optB86b-vdW on r²SCAN geometries run on NiSi2 [Fm-3m], interstitial Co (remark: not checked against measurements; it pushes an atom of Ni off its site) finished: solution energy (against bulk Co) = 0.15 eV
r2SCAN meta-GGA run on an extra B atom in amorphous Ti42Si8N50, in one cell, at the most stable site, with nearby atoms Si 1.91, Si 1.98, Ti 2.16, Ti 2.28, Ti 2.34, Ti 2.35 Å away (remark: a learned potential made the glass) finished: vibrational frequency of B in the fixed host (lowest of three modes) = 497 cm⁻¹, vibrational frequency of B in the fixed host (middle of three modes) = 651 cm⁻¹, vibrational frequency of B in the fixed host (highest of three modes) = 800 cm⁻¹
r²SCAN on HSE06 geometries run on beta-Si3N4 [P63/m], Ge on Si's site next to Ge on Si's site, charge -1, spin 1/2, about C1 symmetry, nucleus: Si with 4 N at 1.73 to 1.74 Å, 4.51 Å from the atom with the most spin (remark: this charge is never the stable one) finished: net spin on the atom (in its Voronoi cell) = 0.005 electrons
RPBE run on body-centered cubic columbium, Heᵢ, in the lowest-energy configuration along its migration path (remark: the same calculation in PBEsol missed its lab check) finished: lowest principal value of the elastic dipole (positive if it expands the crystal) = 6.9 eV, middle principal value of the elastic dipole (positive if it expands the crystal) = 6.9 eV, highest principal value of the elastic dipole (positive if it expands the crystal) = 8.5 eV